DFT results

Sc3IrC4 (space group Immm) by r2SCAN -> formation energy per atom -0.6 eV atom⁻¹